HSE06 hybrid DFT predicts that a sheet of BaPbSn2F8 has a computed direct band gap of 5.492 eV.

DFT (PBE) predicts that VO2 (P21/c) (remark: doubtful: it includes the strain energy of another functional's geometry) has an enthalpy of formation of -2.25 eV/atom. In experiments on VO2 (P21/c), the formation enthalpy is -341.1 kcal/mol for V2O4 (α, 298 K).

EAM (force field) gives Ta7Fe6 (R-3m) (-0.8% biaxial strain in the (0001) plane) a volume of 14.3 Å3/atom.

DFT (PBEsol) predicts that LaYAl2O6 (P4/mmm) has a computed direct band gap of 3.221 eV.

EAM (force field) predicts that Fe2CoPd2Ni3 (C2/m) (+1.6% biaxial strain in the (010) plane) has an E(ε) − E(0) of 4.785 meV atom⁻¹ and a mean in-plane stress σ∥ (positive = tensile) of 3.823 GPa.

DFT (PBEsol) predicts that InAlO3 (R32) (-4.5% biaxial strain in the (0001) plane, other dimensions held) has a mean nearest-neighbor separation of 1.913 angstrom, a shortest O–X distance (X in the first shell) of 1.860 angstrom and a longest O bond length in the first coordination shell of 2.010 angstrom.

DFT (PBEsol) gives HfO2 (P42/nmc) (+0.5% uniaxial strain along [001]) a computed direct band gap of 4.687 eV. Experiment gives unstrained HfO2 (phase not stated) a smallest direct gap of 5.9 eV.

GFN1-xTB (tight binding) predicts that a 2D sheet of PbSe (-1% biaxial strain in its plane) has a softest optical mode frequency at q = 0 (negative if unstable) of 43.94 cm-1.

PET-OMat-S (machine-learned potential) gives hexagonal NbB2 (+1.5% uniaxial strain along [1-100], other dimensions held) an E(ε) − E(0) of 3.433 meV atom⁻¹ and a tension-positive uniaxial stress of 7.868 GPa.

DFT (PBEsol) gives defect chalcopyrite ZnGa2Se4 (+2% biaxial strain in the (001) plane) a computed direct band gap of 1.430 eV. Measurements on unstrained ZnGa2Se4 (defect chalcopyrite, I-4) find a band gap of 2.2 eV (298 K, approximate).

r2SCAN meta-GGA predicts that a sheet of GaCl3 has a conduction band minimum below the vacuum level of 3.78 eV.

revPBE predicts that Sr2HfSiO6 (P4/mmm) (at 5 GPa) (remark: doubtful) has an electron effective mass of 0.48 mₑ.